[r2SCAN+rVV10] single Ru adatom on Zn-substituted Cu(100) (Zn in 1/4 of the top layer) (remark: the added element's arrangement is assumed): shortest distance to an Cu atom at the most stable adsorption site = 2.44 Å, adsorption height at the most stable site, measured from the clean surface's topmost atom = 1.60 Å, QTAIM (Bader) charge at the minimum-energy site = -0.09 e, absolute Hirshfeld spin moment of the adatom at its most stable site = 2.11 Bohr magnetons